ZrTiSi, (001) film, approximately 7 Å thick, indexed in the ordered unit cell, with Hf on the outermost Zr sites; DFT-HSE06; electronic density of states near the Fermi level (within about 0.2 eV) 0.611 states/eV per atom
Ca3PdIn3Sn2 [#189], (10-10) surface, slab thickness = 19.6 Å; r²SCAN+D3(BJ)-ATM (remark: doubtful); electronic density of states near the Fermi level (within about 0.2 eV) 0.424 states/eV per atom
Pd3Ag4 [Immm]; DFT-PBEsol; electronic density of states near the Fermi level (within about 0.2 eV) 0.364 states/eV per atom
Mo2RuNi, (100) film, thickness ≈ 8 Å, indexed as {110} in the underlying tetragonal cell, Pt substituted for the outermost Ni; DFT-r2SCAN; electronic density of states near the Fermi level (within about 0.2 eV) 0.858 states/eV per atom
Ba2PtCu [#160], (11-20) surface, slab thickness = 8.9 Å; DFT-r2SCAN; electronic density of states near the Fermi level (within about 0.2 eV) 0.790 states/eV per atom
BaMg3 [#225], (110) surface, slab thickness = 16.5 Å; r²SCAN+SOC; electronic density of states near the Fermi level (within about 0.2 eV) 0.707 states/eV per atom
L12 TiCo3 [Pm-3m]; EV93 (remark: doubtful); electronic density of states near the Fermi level (within about 0.2 eV) 0.972 states/eV per atom; avg. Fermi velocity vF 2.575 10⁵ m/s; spin polarization around the Fermi energy -88.16 %; largest local spin magnetic moment μ_spin 1.169 Bohr magnetons
double perovskite Ba2YMoO6, (110) surface, slab thickness = 11.8 Å; r²SCAN+SOC; electronic density of states near the Fermi level (within about 0.2 eV) 0.529 states/eV per atom